a free-standing (101) film of 8 cation layers cut from tetragonal (P42/nmc) ZrO2, indexed on a 3.6 × 3.6 × 5.2 Å cell, with 4 H2O taken up on each face per 45 Å² cell; r2SCAN+rVV10 (remark: not checked against measurements); ΔE vs. bulk m-phase (P21/c) and free H2O at 0 K: 9.1 meV per cation; polymorph energy of the bulk from which the slab was cut, measured from the monoclinic (P21/c) bulk: 60.9 meV per cation
vacuum-separated HfO2 (111) slab containing 5 cation layers and constructed from the monoclinic structure (space group P21/c), 6 H2O(ads) per side per cell, cell area 49 Å²; r2SCAN+rVV10 (remark: not checked against measurements); ΔE vs. bulk m-phase (P21/c) and free H2O at 0 K: -203.1 meV per cation
vacuum-separated Hf0.5Zr0.5O2 (111) slab containing 2 cation layers and constructed from the monoclinic structure (space group P21/c), hafnium and zirconium occupying alternate planes, 4 H2O added to each face of the 49 Å² cell; one-shot HSE06 on r2SCAN+rVV10 orbitals and geometries (remark: not checked against measurements); ΔE vs. bulk m-phase (P21/c) and free H2O at 0 K: -54.0 meV per cation